Simulation summary

DFT-HSE06 predicts that ZrSn₂S₂Se₄ [No. 156] has a computed band gap of 1.0 eV.
r2SCAN+D4 predicts that RbK₂H₃ [No. 71] has a computed band gap of 3.2 eV.
DFT-HSE06 gives TaVW₂ [No. 44] (fixed TaNbW₂ cell) a computed band gap of 0.0 eV.
DFT-HSE06 predicts that GaAl₂P₂As [No. 156] (under 1.5 GPa) has a computed band gap of 2.1 eV.
DFT-HSE06 gives K₃Ag₂AuCl₆ [No. 12] a computed band gap of 4.8 eV.
HSEsol+SOC predicts that Au₃Ag₂Sn [No. 155] (fixed Au₃In₂Sn cell) has a computed band gap of 0.0 eV.
DFT-r2SCAN predicts that NaAgAl₂S₄ [No. 82] ((001) biaxial strain, ε = -1%) has a computed band gap of 3.0 eV.
HSE03 gives MoWFe₆Si₄ [No. 139] a computed band gap of 0.0 eV.